Relaxed structures from a DFT study of these cases:
- solid Nb(C5H15N2Si)(NtBu)(NMe2)2 (C5H15N2Si has SMILES CN(C)[N-][Si](C)(C)C); molecular crystal, hypothetical packing copied from the Ta analogue
- gaseous Nb(C5H15N2Si)(NtBu)(NMe2)2 (C5H15N2Si has SMILES CN(C)[N-][Si](C)(C)C); hypothetical packing copied from the Ta analogue

They can include metastable forms, forms that only their symmetry keeps from distorting, and reference structures, such as a clean host or a free molecule. Many lattices were held, and may come from another functional.

The crystal (NbSiC13H36N5), relaxed in rev-vdW-DF2 with the lattice free:
{"group": "P2_1/c", "cell": {"a": 9.264, "b": 33.38, "c": 14.659, "beta": 115.3}, "sites": [["C", "4e", 0.0122, 0.5691, 0.4333], ["C", "4e", 0.048, 0.1767, 0.8133], ["C", "4e", 0.0877, 0.2101, 0.5269], ["C", "4e", 0.1293, 0.0536, 0.8512], ["C", "4e", 0.1385, 0.5918, 0.8947], ["C", "4e", 0.1457, 0.1449, 0.3161], ["C", "4e", 0.1484, 0.2354, 0.1482], ["C", "4e", 0.1622, 0.1112, 0.4736], ["C", "4e", 0.1709, 0.1046, 0.3722], ["C", "4e", 0.2021, 0.7241, 0.3379], ["C", "4e", 0.2262, 0.5117, 0.0059], ["C", "4e", 0.2449, 0.152, 0.0317], ["C", "4e", 0.2496, 0.529, 0.4882], ["C", "4e", 0.2703, 0.0501, 0.7444], ["C", "4e", 0.2843, 0.6896, 0.0258], ["C", "4e", 0.2971, 0.6599, 0.4141], ["C", "4e", 0.3049, 0.5268, 0.8252], ["C", "4e", 0.3262, 0.5952, 0.2021], ["C", "4e", 0.3284, 0.2301, 0.9548], ["C", "4e", 0.3359, 0.0878, 0.391], ["C", "4e", 0.3577, 0.6184, 0.7048], ["C", "4e", 0.4031, 0.1611, 0.7626], ["C", "4e", 0.424, 0.6755, 0.8275], ["C", "4e", 0.425, 0.6612, 0.7281], ["C", "4e", 0.4562, 0.7158, 0.1868], ["C", "4e", 0.4602, 0.5406, 0.3119], ["H", "4e", 0.0012, 0.2013, 0.7585], ["H", "4e", 0.005, 0.2013, 0.45], ["H", "4e", 0.0279, 0.1574, 0.3017], ["H", "4e", 0.0349, 0.0508, 0.0222], ["H", "4e", 0.0449, 0.1236, 0.4609], ["H", "4e", 0.0496, 0.0365, 0.8747], ["H", "4e", 0.0522, 0.5986, 0.9259], ["H", "4e", 0.0549, 0.6589, 0.6912], ["H", "4e", 0.0724, 0.0824, 0.8173], ["H", "4e", 0.0778, 0.5947, 0.4817], ["H", "4e", 0.081, 0.1882, 0.5811], ["H", "4e", 0.0898, 0.0809, 0.1329], ["H", "4e", 0.1045, 0.2063, 0.1609], ["H", "4e", 0.105, 0.609, 0.8245], ["H", "4e", 0.1155, 0.7106, 0.266], ["H", "4e", 0.1241, 0.1575, 0.7907], ["H", "4e", 0.1478, 0.1323, 0.0292], ["H", "4e", 0.1508, 0.1407, 0.2429], ["H", "4e", 0.152, 0.2432, 0.7065], ["H", "4e", 0.1538, 0.7467, 0.8462], ["H", "4e", 0.1542, 0.5214, 0.0456], ["H", "4e", 0.1783, 0.0827, 0.5146], ["H", "4e", 0.188, 0.6958, 0.9508], ["H", "4e", 0.2101, 0.6426, 0.3491], ["H", "4e", 0.2107, 0.5103, 0.5365], ["H", "4e", 0.2111, 0.2103, 0.5332], ["H", "4e", 0.2128, 0.6115, 0.1658], ["H", "4e", 0.2142, 0.078, 0.704], ["H", "4e", 0.2155, 0.0211, 0.4974], ["H", "4e", 0.2342, 0.6172, 0.6971], ["H", "4e", 0.2386, 0.1667, 0.3611], ["H", "4e", 0.2412, 0.0601, 0.9182], ["H", "4e", 0.2464, 0.6639, 0.0585], ["H", "4e", 0.2555, 0.1323, 0.5213], ["H", "4e", 0.2562, 0.603, 0.949], ["H", "4e", 0.2642, 0.5397, 0.749], ["H", "4e", 0.2707, 0.232, 0.1542], ["H", "4e", 0.2845, 0.2436, 0.4051], ["H", "4e", 0.2958, 0.0304, 0.6932], ["H", "4e", 0.3009, 0.6771, 0.8202], ["H", "4e", 0.3132, 0.73, 0.329], ["H", "4e", 0.3158, 0.1609, 0.1109], ["H", "4e", 0.3196, 0.0057, 0.3191], ["H", "4e", 0.3236, 0.1342, 0.008], ["H", "4e", 0.3245, 0.5101, 0.464], ["H", "4e", 0.3247, 0.1419, 0.6995], ["H", "4e", 0.3268, 0.5531, 0.537], ["H", "4e", 0.328, 0.6418, 0.4825], ["H", "4e", 0.3421, 0.0821, 0.3186], ["H", "4e", 0.3523, 0.5191, 0.0541], ["H", "4e", 0.3544, 0.1917, 0.75], ["H", "4e", 0.3571, 0.6078, 0.6335], ["H", "4e", 0.3595, 0.0594, 0.4333], ["H", "4e", 0.365, 0.5863, 0.143], ["H", "4e", 0.3829, 0.0579, 0.8095], ["H", "4e", 0.3901, 0.6796, 0.0148], ["H", "4e", 0.3981, 0.241, 0.0324], ["H", "4e", 0.402, 0.1497, 0.8329], ["H", "4e", 0.4061, 0.6637, 0.4011], ["H", "4e", 0.4129, 0.2139, 0.933], ["H", "4e", 0.4183, 0.6161, 0.254], ["H", "4e", 0.4232, 0.5396, 0.8731], ["H", "4e", 0.4282, 0.6906, 0.2264], ["H", "4e", 0.4309, 0.5977, 0.7656], ["H", "4e", 0.431, 0.1093, 0.4346], ["H", "4e", 0.4366, 0.2066, 0.324], ["H", "4e", 0.4476, 0.5148, 0.3548], ["H", "4e", 0.4513, 0.0615, 0.1336], ["H", "4e", 0.477, 0.7057, 0.8476], ["H", "4e", 0.4865, 0.7423, 0.2358], ["H", "4e", 0.4877, 0.0295, 0.2389], ["H", "4e", 0.4925, 0.6548, 0.8898], ["N", "4e", 0.0134, 0.2216, 0.9686], ["N", "4e", 0.0254, 0.0128, 0.6981], ["N", "4e", 0.04, 0.2497, 0.5481], ["N", "4e", 0.0459, 0.0774, 0.311], ["N", "4e", 0.1143, 0.5453, 0.4018], ["N", "4e", 0.1647, 0.0291, 0.78], ["N", "4e", 0.2326, 0.6985, 0.4246], ["N", "4e", 0.3076, 0.5605, 0.2562], ["N", "4e", 0.3228, 0.7246, 0.091], ["N", "4e", 0.3317, 0.6879, 0.6472], ["Nb", "4e", 0.1037, 0.5416, 0.2613], ["Nb", "4e", 0.2154, 0.7214, 0.547], ["Si", "4e", 0.1559, 0.5362, 0.879], ["Si", "4e", 0.1595, 0.1962, 0.945]]}

A free molecule (13 C, 36 H, 5 N, 1 Nb and 1 Si atoms), relaxed in rev-vdW-DF2:
56
pbc="F F F"
H 2.895 -2.82 -1.542
H 1.586 -3.147 -0.365
H 3.292 -3.083 0.178
H 4.427 -0.917 0.283
H 4.067 -0.632 -1.443
H 3.56 0.56 -0.213
H 1.763 2.507 2.855
H 2.672 1.713 1.538
H 2.778 1.078 3.201
H 0.825 -0.063 4.189
H -0.652 -0.255 3.193
H -0.194 1.356 3.823
H -2.697 -1.192 2.172
H -3.573 -2.617 1.542
H -3.149 -1.268 0.45
H -0.018 -3.836 1.997
H -1.721 -4.152 2.449
H -0.872 -2.713 3.087
H -1.915 -2.914 -1.118
H -2.378 -4.249 -0.024
H -0.663 -3.986 -0.444
H 1.795 3.614 0.099
H 0.253 2.963 0.737
H 0.293 3.798 -0.858
H 1.465 2.604 -2.759
H 2.921 2.401 -1.733
H 2.109 0.96 -2.427
H -1.672 -0.555 -3.197
H -3.303 0.093 -2.867
H -2.434 -0.831 -1.616
H -2.266 2.883 -3.693
H -0.641 2.23 -3.999
H -0.857 3.636 -2.924
H -2.884 1.629 0.321
H -3.713 2.485 -1.005
H -2.339 3.25 -0.171
N -0.459 -1.54 0.705
N 2.392 -1.206 -0.255
N 0.96 0.649 2.187
N -0.05 1.018 -1.004
C 2.543 -2.631 -0.506
C 3.662 -0.516 -0.415
C 2.09 1.524 2.453
C 0.198 0.406 3.401
C -2.802 -1.865 1.307
C -0.99 -3.363 2.207
C -1.615 -3.48 -0.225
C -1.457 -2.543 0.988
C 0.846 3.127 -0.172
C 1.949 1.959 -2.002
C -2.312 -0.098 -2.426
C -1.29 2.67 -3.225
C -2.729 2.29 -0.547
N 1.125 1.827 -0.793
Si -1.55 1.487 -1.779
Nb 0.732 -0.245 0.385
